Calculated properties

Formula; Symmetry; Case; Functional; Remark; Result; measured
Ba2AgCoN2; Pmmm; -; DFT-r2SCAN; -; bulk modulus B0 74 GPa; -
HoAlO3; Pnma; -; r2SCAN+rVV10; 4f moments left out; net spin moment 0.00 Bohr magnetons per atom; -
pyrite-type MgTe2; Pa-3; -; an optimally tuned hybrid (PBE-based, with a spin-orbit correction); -; calculated Eg,dir − Eg,fund (OT hybrid functional) 0.00 eV; -
KBaBAs2O8; Cc; -; r2SCAN, static, by perturbation theory; -; "directional maximum of static d_SHG for like polarizations 1.87 pm/V; static powder SHG coefficient 1.12 pm/V"; -
MgGa2SiN4; I-42m; (1 0 1)-oriented surface; r2SCAN+rVV10; -; E_surf 2.81 J/m²; -
Tl5PbBi2; Pbam; -; r2SCAN+rVV10; -; V/N 30.4 Å3/atom; -
half-Heusler LiGaSi; -; -; DFT-r2SCAN; -; "a-axis lattice thermal conductivity at 300 K (r2SCAN, phonon BTE) 11.38 W/(m K); lattice thermal cond. κ_latt ∥ b (T = 300 K, r2SCAN, Boltzmann eq.) 11.38 W/(m K); r2SCAN BTE lattice thermal conductivity along c at 300 K 11.38 W/(m K); thermal-conductivity-weighted median phonon mean free path at 300 K from r2SCAN BTE calculations 78.7 nm; lattice contribution to the thermal conductivity at 300 K (directional average, single isotope per element, r2SCAN + BTE) 11.80 W/(m K); 4ph scattering rate Γ_4ph normalised by the total rate for heat-carrying modes at 300 K (BTE with r2SCAN force constants) 14.8 %"; -
B8 barium monoxide; -; -; DFT-r2SCAN; -; "a-axis lattice thermal conductivity at 300 K (r2SCAN, phonon BTE) 4.23 W/(m K); lattice thermal cond. κ_latt ∥ b (T = 300 K, r2SCAN, Boltzmann eq.) 4.23 W/(m K); r2SCAN BTE lattice thermal conductivity along c at 300 K 4.99 W/(m K); thermal-conductivity-weighted median phonon mean free path at 300 K from r2SCAN BTE calculations 9.0 nm; lattice contribution to the thermal conductivity at 300 K (directional average, single isotope per element, r2SCAN + BTE) 4.49 W/(m K); 4ph scattering rate Γ_4ph normalised by the total rate for heat-carrying modes at 300 K (BTE with r2SCAN force constants) 9.9 %"; BaO (Fm-3m): thermal conductivity = 3 W/(m K) (ceramic, 298 K)
Sc5Ru; Cmmm; -; DFT-r2SCAN; -; calculated energy band gap 0.00 eV; -
CuIn2AsTe2; I-4m2; -; r2SCANh; -; V/N 29.6 Å3/atom; -
Li3MoO4; P-1; -; DFT-r2SCAN; -; E_form -2.25 eV/atom; -
LiTbS2; R-3m; (0001)-oriented surface; DFT-r2SCAN; 4f levels left out; ionization potential 5.00 eV; -
zinc blende gallium(III) phosphide; -; -; perturbation theory (r2SCAN); -; optical dielectric constant (AMSET input) 9.4; -
wurtzite lithium bromide; -; (10-10)-oriented surface; DFT-r2SCAN; -; E_surf 0.20 J/m²; -
YAu2Zn3; P6/mmm; -; DFT-r2SCAN; -; bulk modulus B0 113 GPa; -
KGe3As3; Pnma; -; r2SCAN+rVV10; -; net spin moment 0.00 Bohr magnetons per atom; -
Li5TaO5; C2/m; temperature: 300, mass of: Ta, mass: 92.9; Boltzmann equation in r2SCAN, with Ta's mass set to 92.9; -; "wave-like tunneling fraction of the lattice thermal conductivity at 300 K from the Boltzmann transport equation in r2SCAN with the mass of one element altered 12.76 %; relative weight of four-phonon processes in the scattering of heat-conducting phonons at 300 K after changing the mass of one atomic species (r2SCAN Boltzmann transport) 14.5 %; phonon mean free path at 50% cumulative lattice thermal conductivity at 300 K (BTE, r2SCAN, one element's mass changed) 20.8 nm; κL along a at 300 K (BTE, r2SCAN, one element's mass modified) 4.43 W/(m K); r2SCAN lattice thermal conductivity κ_lat in the b direction at 300 K from the Boltzmann transport equation with one element's mass altered 7.50 W/(m K); lattice thermal conductivity along the c axis at 300 K (BTE, r2SCAN, one element's mass modified) 4.17 W/(m K)"; -
BeZnGe2As4; I-4; -; ensemble Monte Carlo (on r2SCAN's valleys corrected by HSE06); -; electron drift velocity at 100 kV/cm 0.65 10⁷ cm/s; -
Zr8ON2; C2/m; -; DFT-r2SCAN; -; V/N 17.5 Å3/atom; -
La4SnBi2; I-42d; -; Meep, on r2SCAN+rVV10; -; "wire-grid polarizer extinction ratio at 193 nm 14.0 dB; optical transmission through the wire-grid polarizer (WGP) at 193 nm 30 %"; -
Ti4CO; Imma; -; r2SCAN, with independent particles; -; "248 nm k value of the film 2.23; refractive index n of the film at 248 nm 2.01"; -
Ti3Co4Cu; R-3m; (10-11)-oriented surface; DFT-r2SCAN; -; E_surf 2.64 J/m²; -
YFe5B2; Immm; -; DFT-r2SCAN; -; net spin moment 1.33 Bohr magnetons per atom; -
CaHf(BO3)2; R-3; -; r2SCANh; -; net spin moment 0.00 Bohr magnetons per atom; -
MnCoGe; P63mc; -; r2SCAN+DMFT at 600 K with a fixed double counting; -; "sensitivity of the electrical resistivity to a factor-of-ten decrease in the assumed scattering rate 10 %; DMFT-calculated S²/ρ in the PM phase at 600 K 2.4 μW/(cm K²); paramagnetic-state electron thermal conductivity at 600 K from dynamical mean-field theory 9.3 W/(m K)"; -
Ba4HfAs4; P4_2/nmc; -; r2SCAN+rVV10; -; "density ρ 5.42 g/cm³; E_compound − E_competing phases 21 meV atom⁻¹; cohesive energy 4.44 eV/atom"; -
chalcopyrite copper gallium telluride; I-42d; -; r2SCAN+rVV10; -; V/N 26.9 Å3/atom; -
nickel metavanadate; P-1; -; DFT-HSE06; -; "phonon MFP at 50% of cumulative κL at 300 K from the HSE06 Boltzmann transport equation 24.4 nm; proportion of heat-carrying phonon scattering due to 4-phonon interactions at 300 K (Peierls-Boltzmann equation, HSE06 hybrid functional) 7.9 %; κL enhancement of the isotopically pure crystal over natural abundance at 300 K in HSE06 0.28 %"; -
Sr2FeO4; I4/mmm; -; DFT-r2SCAN; -; "shear modulus G 71 GPa; E 179 GPa"; -
ScZr2In; I4/mmm; -; DFT-r2SCAN; -; V/N 22.5 Å3/atom; -
Rb2BaO2; Pbcn; -; PBE0; -; net spin moment 0.00 Bohr magnetons per atom; -
Mg2MnF6; P-31m; -; DFT-r2SCAN; -; "shear modulus G 43 GPa; E 113 GPa"; -